Simulation summary

Tl3TmBi2Se6 (C2/m) by r2SCAN+rVV10 => effective mass of electrons 0.27 mₑ
Tl2HgPuS4 (P2/m) by r2SCAN+rVV10 => effective mass of electrons 17.00 mₑ
NiMnO2F2 (P2/c) by r2SCAN+U => effective mass of electrons 7.70 mₑ
K2Na4Ge2O7 (P21) by DFT-r2SCAN => effective mass of electrons 0.44 mₑ